Computed values

BaCO$_{3}$ (R3m) was studied in HSE06@PBE, where its theoretical band gap equals 6.19 eV. Within MACE-MPA-0 (machine-learned potential), the (001) surface of Mg4ZnO5 (Immm) (7.5 Å film) is found to have a surface energy of 2.06 J/m2. The (10-10) surface of alpha-NiS (P63/mmc) (11.8 Å film) was studied in vdW-DF-C09, where its work function equals 5.29 eV. Within PBEsol, neutral Mg$_\text{I}$ in a sheet of MgI$_{2}$ (36 atoms/cell) is found to have an electron affinity of 3.09 eV. Within PET-OMat-S (machine-learned potential), Cs$_{2}$HfTiBr$_{6}$ (P$\bar{3}$m1) is found to have a formation energy of -1.48 eV/atom. Within r²SCAN, neutral Si$_\text{Ge}$ (site 5 of 7) in ordered Ge$_{0.875}$Si$_{0.125}$ (Pmn2$_{1}$) (32-atom supercell, Ge-rich conditions) (remark: doubtful: it includes the strain energy of another functional's geometry) is found to have a formation energy of -0.24 eV. Within r²SCAN, Si substituting for Al (site 2 of 3) in GaAlN2 (Cm) (1 in 9) is found to have a substitution energy of 3.04 eV. Neutral N$_\text{C}$ in HfZr$_{2}$CN$_{2}$ (P$\bar{3}$m1) (24 atoms/cell) was studied in rev-vdW-DF2, where its density of states within about 0.4 eV of the Fermi level equals 0.295 states/eV per atom. Within r²SCAN, ordered Mg$_{0.5}$Zn$_{0.5}$Se (11$\bar{2}$0) (R3m) (film 6.1 angstroms in thickness) is found to have a theoretical smallest direct gap of 2.910 eV. Within PBE, SnPb2CdZnSe5 (Cm) (remark: doubtful: the cell and its end members may not have kept one structure) is found to have an energy of mixing from Pb3CdZnSe5 and Sn3CdZnSe5 in the Cm structure of 2.810 meV/atom. A 2D sheet of In$_{2}$Te$_{5}$ (Cmc2$_{1}$) (2L) was studied in rev-vdW-DF2, where its electron affinity equals 4.29 eV. Within LDA, ordered Hf$_{0.6}$Zr$_{0.4}$N (010) (Immm) (film 6.8 angstroms in thickness) is found to have a density of states within about 0.2 eV of the Fermi level of 0.385 states/eV per atom. MoW$_{2}$N$_{3}$ (P31c) was studied in PBEsol, where its density of states within about 0.4 eV of the Fermi level equals 0.532 states/eV per atom. Within PET-OMAD-S (machine-learned potential), neutral V$_\text{Pb}$ in PbS$_{2}$ (I4/mcm) (24-atom supercell, S-rich conditions) is found to have a formation energy of 0.50 eV. A slab model of the (110) surface of MgSiN$_{2}$ (around 10 Å in thickness, indices relative to the ordered structure's axes, outermost Mg exchanged for Be) was studied in LDA, where its ionization energy equals 6.54 eV. Ge substituting for Al in a sheet of AlCl3 (25% Ge) was studied in BLYP, where its net spin moment of the cell equals 1 μB and its largest spin moment on one atom equals 0.203 μB. Within BLYP, Hf$_\text{Nb}$ in Ta$_{2}$NbC$_{2}$Si (I4mm) (1 in every 5 substituted) (remark: doubtful: it includes the strain energy of another functional's geometry) is found to have a substitution energy of -0.32 eV. Within PBE, the (110) surface of chalcopyrite CuAlS2 (I-42d) (5.6 Å film) is found to have an electron affinity of 4.53 eV. Within PBE, Na$_{2}$MgSn (10$\bar{1}$0) (P6$_{3}$/mmc) (film 4.3 angstroms in thickness) is found to have a theoretical band gap of 0.27 eV. Within PBE+D4, the (110) surface of CuGaAl (F-43m) (8.1 Å film) is found to have a work function of 4.61 eV. InAlSO$_{2}$ (P1) was studied in r2SCAN+D3(BJ), where its volume equals 16.2 Å³/atom. Within r²SCAN, HgZn$_{4}$Se$_{3}$Te$_{2}$ (R3m) is found to have a formation energy of -0.60 eV/atom. Within rSCAN, In$_{2}$Ga$_{3}$AlAs$_{6}$ (C2) (remark: doubtful: it includes the strain energy of another functional's geometry) is found to have a formation energy of -0.45 eV/atom. A sheet of WMoTe4 was studied in PBE, where its density of states within about 0.4 eV of the Fermi level equals 0.249 states/eV per atom.